Calculated properties

orthorhombic ScZr₂Ni₄Si₄ in Immm | r²SCAN | mean interband ε2 from 800 to 2500 nm 25
monoclinic C₁₆H₁₂BrNO₃ in P2₁ | r2SCAN+rVV10 | nearest neighbours (H–N) 1.02 Å | nearest neighbours (C–H) 1.08 Å | nearest neighbours (C–O) 1.22 Å | nearest neighbours (C–C) 1.38 Å | nearest neighbours (C–Br) 1.90 Å
hexagonal GdAgSi in P6̄2m | r²SCAN | nearest neighbours (Ag–Si) 2.71 Å | nearest neighbours (Gd–Si) 2.96 Å
tetragonal RaMgGe in P4/nmm | HSE06 | calculated band gap with spin-orbit coupling 0.00 eV